Calculated properties

When Au substituting for Ag in LaAgZnAs2 (P3m1) (1 in 6) is calculated with BLYP+D3, the theoretical largest energy gap near the Fermi level is 0.280 eV and the theoretical HOMO-LUMO gap is 0.280 eV.
When rocksalt CTi(110) (Fm-3m, cubic) (12.3 Å thick film) is calculated with DFT (LDA) (remark: doubtful: it includes the strain energy of another functional's geometry), the surface energy γ is 4.11 J/m2. Experimentally, CTi (Fm-3m) has a mean surface energy of 1.19 J/m² (face).
When B1 SbY(001) (12.2 Å thick film) is calculated with DFT-PBEsol, the average nearest-neighbor distance ⟨d$_{NN}$⟩ is 3.020 Å, the extent of the slab's atomic coordinates along the surface normal is 9.432 Å and the minimum interatomic distance is 2.979 Å.
We ran DFT-PBE on delafossite PdCoO2 (R-3m) (remark: doubtful) and found that its average DOS within approximately ±0.2 eV of the Fermi level is 0.203 states/eV per atom.
We ran DFT-PBE on In4PAs2Sb (Pmm2) and found that its K$_{0}$ is 47 GPa.
We ran DFT-HSE06 on CoSSb (P2$_{1}$3, cubic) and found that its theoretical VBM–CBM gap is 1.32 eV. In experiments on CoSSb (pararammelsbergite type, Pbca), the band gap is 0.5 eV (thermal gap, from data above 600 K, resistivity vs temperature).
When the (100) surface of BaCuNiAs2 (I-4m2) (8.4 Å film) is calculated with DFT-PBE, the average DOS within approximately ±0.2 eV of the Fermi level is 0.744 states/eV per atom.
When ordered Sc$_{0.5}$In$_{0.5}$N (P4/mmm, tetragonal) is calculated with PET-OMAD-S+D3(BJ) (machine-learned potential), the lowest Γ-point phonon frequency excluding acoustic modes (imaginary reported as negative) is 165.6 cm⁻¹.
We ran DFT-PBE on Cd2Zn3Se4Te (Imm2) and found that its average electron effective mass is 0.06 m_e.
We ran PET-OMat-S+D3(BJ) (machine-learned potential) on SSe$_{5}$Sn$_{3}$ (P31m, trigonal) and found that its arithmetic mean of the Voigt and Reuss shear moduli is 19.22 GPa, its polycrystalline Young's modulus (Hill) is 49.46 GPa, its elastic constant C$_{11}$ is 110.8 GPa, its elastic constant C$_{12}$ is 37.39 GPa, its elastic constant C$_{13}$ is 19.14 GPa and its elastic constant C$_{33}$ is 35.60 GPa.
When AlNZr$_{2}$ MAX phase(10-10) (14.0 Å thick film) is calculated with AM05, the average DOS within approximately ±0.2 eV of the Fermi level is 0.582 states/eV per atom.
We ran DFT-PBE on TaW(010) (Cmmm, orthorhombic) (18.5 Å thick film) and found that its average nearest-neighbor distance ⟨d$_{NN}$⟩ is 2.769 Å, its extent of the slab's atomic coordinates along the surface normal is 16.18 Å and its minimum interatomic distance is 2.704 Å.
When TiTaCo2Si2 (Pmn21) is calculated with DFT-PBE (remark: doubtful: it includes the strain energy of another functional's geometry), the enthalpy of formation is -0.76 eV/atom.
When BrClH$_{4}$MnO$_{2}$ (Cm, monoclinic) is calculated with DFT-PBE, the highest spin magnetic moment among all atomic sites is 4.380 μ_B and the excess enthalpy over a mechanical mixture of C2/m H$_{4}$MnO$_{2}$Cl$_{2}$ and C2/m H$_{4}$MnO$_{2}$Br$_{2}$ is 2.870 meV/atom.
We ran DFT-PBEsol on the (001) surface of NiB (Cmcm) (10.4 Å film) and found that its average DOS within approximately ±0.2 eV of the Fermi level is 0.320 states/eV per atom.
When tantalum substituting for hafnium (site 1 of 2) in C$_{2}$Ca$_{3}$Hf$_{3}$Sn$_{2}$ (P-4m2, tetragonal) (Ta doping level: 16.7%) is calculated with DFT-PBEsol, the average DOS within approximately ±0.4 eV of the Fermi level is 0.483 states/eV per atom.
When Co$_{3}$NTi (Pm-3m, cubic) is calculated with DFT-PBEsol, the volume is 10.3 Å3/atom.
We ran DFT-PBE on GeN$_{2}$OSi(001) (P2$_{1}$, monoclinic) (19.2 Å thick film) and found that its ionization potential (IP) is 6.48 eV.
We ran AM05 on InNi$_{2}$Sb(100) (Pmn2$_{1}$, orthorhombic) (5.7 Å thick film) and found that its vacuum work function is 4.32 eV.
When AsNbPTa(100) (Imm2, orthorhombic) (10.1 Å thick film) is calculated with DFT-PBE, the vacuum work function is 4.62 eV.
When t-O$_{2}$Zr is calculated with DFT-r2SCAN, the theoretical VBM–CBM gap is 4.60 eV. As measured, it has a band gap of 5.8 eV (tetragonal).
When ClFNa$_{2}$(110) (P4/mmm, tetragonal) (13.3 Å thick film) is calculated with PBE+D3(BJ), the electron affinity is 1.72 eV.
We ran PET-OMat-S+D3(BJ) (machine-learned potential) on MgZnSe2 (P3m1) (remark: without LO-TO splitting) and found that its maximum zone-center phonon frequency (no LO-TO splitting) is 297 cm⁻¹.
We ran SevenNet-0 (machine-learned potential) on AgAu$_{5}$In$_{2}$O$_{4}$ (Pm, monoclinic) and found that its enthalpy of formation is -0.30 eV/atom.
When a two-dimensional crystal of HfNbS$_{4}$ (P2/m, monoclinic) (4-layer slab) is calculated with rev-vdW-DF2, the cleaving energy is 0.46 J/m2.
We ran RPBE on LiPt (P-6m2, hexagonal) (remark: doubtful: it includes the strain energy of another functional's geometry) and found that its enthalpy of formation is -0.58 eV/atom.
When a neutral silicon vacancy (8-fold site) in Ba$_{3}$Si$_{4}$ (P4$_{2}$/mnm, tetragonal) (supercell of 28 atoms, under barium-rich conditions) is calculated with PET-MAD-S 1.6 (machine-learned potential), the E$_{f}$ is 0.19 eV.
We ran PBE+D3(BJ) on Cd$_{2}$MgS$_{3}$TeZn (Pm, monoclinic) and found that its theoretical largest energy gap near the Fermi level is 1.160 eV and its theoretical HOMO-LUMO gap is 1.160 eV.
We ran DFT-PBEsol on a neutral Te vacancy in Be4TeO7 (F-43m) (48-atom cell) and found that its mean outward NN displacement Δr around the defect is 0.153 Å and its largest displacement of a host atom is 0.293 Å.
When the (010) surface of TaPO (P21/c) (5.7 Å film) is calculated with DFT-PBE, the average nearest-neighbor distance ⟨d$_{NN}$⟩ is 2.032 Å, the extent of the slab's atomic coordinates along the surface normal is 4.044 Å and the minimum interatomic distance is 1.828 Å.
We ran SCAN on C$_{2}$SiTi (P3m1, trigonal) (remark: doubtful: it includes the strain energy of another functional's geometry) and found that its enthalpy of formation is -0.23 eV/atom.
When Ag$_{2}$BaS$_{2}$ (P-3m1, trigonal) is calculated with HSE06@PBE, the theoretical min. direct gap is 1.898 eV.